Computed values

compound, symmetry, case, theory, remark, result, experiment
AuIn5S4Se4, "P-42m, #111", -, PET-OMat-S (machine-learned potential), without LO-TO splitting, highest Γ-point phonon frequency 301 1/cm, -
Mg2TiAl, "P4/mmm, #123", -, DFT (PBEsol), -, formation energy -0.06 eV atom⁻¹, -
NaSrP, "P4/nmm, #129", -, PET-OMat-S (machine-learned potential), -, bulk modulus B0 23 GPa, -
Y3ScAu4, "P4/mmm, #123", -, r2SCAN+SOC, -, DOS within ~0.2 eV of EF 0.533 states/eV per atom, -
NaAgGa2S4, "I-4, #82", -, vdW-DF3-opt2, -, calculated VBM–CBM gap 1.56 eV, -
Cs2WO2S2, "C2/c, #15", (001) in-plane biaxial strain of -1.5%, DD-RSH-CAM+SOC, -, calculated VBM–CBM gap 4.99 eV, -
Nb2Ti2CN2, "Imm2, #44", -, SevenNet-0 (machine-learned potential), without LO-TO splitting, highest Γ-point phonon frequency 650 1/cm, -
HfTiMnRh, "P4mm, #99", -, DFT (PBEsol), -, bulk modulus B0 199 GPa, -
Cu4Zn2Sn2Se7S, "P1, #1", -, DFT (PBEsol), -, lowest optical phonon frequency at Γ (imaginary shown as negative) 39.86 1/cm, -
Li2TlAsI6, "R-3, #148", -, optB88-vdW, without LO-TO splitting, highest Γ-point phonon frequency 243 1/cm, -
Ge5C3, "Cm, #8", -, PET-OMat-S (machine-learned potential), -, "isotropic shear modulus μ (Hill approximation) 65.17 GPa; Young's modulus (Voigt–Reuss–Hill average) 162.3 GPa; ν (Hill average) 0.245; longitudinal acoustic velocity (polycrystalline average) 5.882 km/s; speed of sound (shear waves, polycrystal) 3.417 km/s; elastic Debye temperature θD 459.3 K", -
TiSeTe, C2/m, -, r2SCAN+rVV10, -, ρ 5.671 g cm⁻³; average nearest-neighbor distance ⟨dNN⟩ 2.616 Å; cell parameter a 14.19 Å; lattice parameter b 3.647 Å; lattice parameter c 6.364 Å; β (conventional cell) 115.2 °, "TiSeTe (CdI2 type, P-3m1): density = 5.79 g/cm³ (X-ray diffraction)"
CaSr2As2, "P-3m1, #164", -, evGW0@r2SCAN, -, calculated VBM–CBM gap 1.51 eV, -
CaAgLaGa, F-43m, -, PET-OMat-S (machine-learned potential), -, bulk modulus B0 46 GPa, -
ordered Ba0.25Sr0.75O, "Cmmm, #65", -, r2SCAN meta-GGA, -, lowest optical phonon frequency at Γ (imaginary shown as negative) 83.63 1/cm; mean κ_lat (T = 300 K) 4.790 W/m-K; Tr(κL)/3 at 300 K with zero isotopic mass variance 4.798 W/m-K, -
ReFeB2, "Amm2, #38", in the MnFeB2 lattice, r2SCAN meta-GGA, -, DOS within ~0.2 eV of EF 0.423 states/eV per atom; mean Fermi velocity ⟨vF⟩ 4.387 10⁵ m/s; spin polarization P close to the Fermi level -37.14 %; largest atomic spin magnetic moment 1.850 μB, -